{"compound": "Ag1 Au2 Mg3", "space_group": "P4/mmm, no. 123", "method": "r2SCAN+rVV10", "V/N [Å³ per atom]": 17}